| Crystal | Symmetry | Case | Functional | Remark | Result |
|---|---|---|---|---|---|
| hexagonal ScPtNiGa(11-20) surface | P-6m2 | 8.3 Å film | BEEF-vdW | - | WF 4.45 eV |
| monoclinic InGa<sub>3</sub>P<sub>3</sub>Sb | Pm | substitutional Cd on the In site, 1 in 4 | mBEEF | doubtful: it includes the strain energy of another functional's geometry | substitution energy 0.66 eV |
| monoclinic Hg<sub>4</sub>Zn<sub>3</sub>Te<sub>7</sub> | Cm | neutral Te-site vacancy (site 2 of 7), 42-atom cell, from the pure elements | GGA-PBEsol | - | E<sub>f</sub> 1.85 eV |
| tetragonal TaVSi(100) surface | P4/nmm | 12.3 Å film | r²SCAN | - | WF 4.38 eV |
| cubic NbMo<sub>3</sub>(110) surface | Fm-3m | 8.9 Å film | HSE | doubtful: it includes the strain energy of another functional's geometry | E<sub>surf</sub> 3.10 J/m2 |
| trigonal Hf<sub>3</sub>Co<sub>2</sub>Ga<sub>4</sub> | P3 | neutral Hf-on-Ga antisite defect (12-fold site), 27-atom cell | DFT-LDA | - | N(E) within ~0.4 eV of E<sub>F</sub> 0.510 states/eV per atom |
| MnO<sub>2</sub> (manganese dioxide) | - | film, in (001) orientation,, about 10 Å thick, with S for the outermost O | HSE | doubtful | calculated energy band gap 0.92 eV |
| Bi3Sb3S4Te5 | P1 | Mg substituting for Bi (next to 3 S and 3 Te), 1 in 6 | HSE06+D3(BJ) | - | substitution energy -1.53 eV |
| Y2Ni6B | Fm-3m | - | HSE | doubtful: it includes the strain energy of another functional's geometry | formation enthalpy -0.39 eV per atom |
| ilmenite-type ZnGeO3 | R-3 | Cr substituting for Zn, 1 in 8 | WC | - | calculated ε(lowest unoccupied) − ε(highest occupied) 0.000 eV |
| monoclinic Sc<sub>4</sub>CNSe<sub>2</sub> | P2/m | neutral C-site vacancy, 32-atom cell, from the pure elements | r²SCAN+SOC | doubtful: it includes the strain energy of another functional's geometry | E<sub>f</sub> 2.54 eV |
| tetragonal Ca<sub>4</sub>Sb<sub>2</sub>N(100) surface | I4/mmm | 4.7 Å film | GGA-PBEsol | - | WF 3.84 eV |